DFT results

Crystal	Case	Method	Remark	Segregation energy relative to the most stable site in bulk Rh (negative = favourable) [eV]
Si diffusion along the coincidence interface of Rh(111) with Si-terminated 3C-SiC(111)	4:3 surface unit cells, twist angle 30°, in-plane strain in SiC of 0.7% and 0.7%	DFT (PBEsol)	the same calculation in r2SCAN missed its lab check; an idealized interface	-0.07
N diffusion along the Rh(111)/O-terminated α-quartz SiO$_{2}$(0001) coincidence interface	13:4 surface unit cells, twist angle 13.9°, in-plane strain in SiO$_{2}$ of -1.5% and -1.5%	DFT (PBEsol)	the same calculation in r2SCAN missed its lab check; an idealized interface; some host atoms leave their sites in the lowest form	-0.83